First-principles data

| compound | system | method | remark | F binding energy relative to interstitial F 5.5 Å into a-SiO2, positive if bound, E_F at the CBM of a-HfO2 [eV] |
|---|---|---|---|---|
| F-decorated O vacancy near the interface of amorphous HfO2 on amorphous SiO2 (interface model 2) | 0.3 Å into the amorphous HfO2 from interface 1 | r2SCAN | one site in one model; not checked against measurements | -0.43 |